Calculated properties

Al_N substitution in the TiN(001)/amorphous Ta2O5/TiN(001) sandwich containing 5.2 extra O per nm², 1.5 Å from the electrode surface plane at interface 1, coordinated by 5 Ti, 8.6×10¹³ cm⁻²
functional: DFT (PBEsol)
remark: one site in one model; the defect moves or rebonds away from this site
qB(Al), the net Bader charge: 1.78 e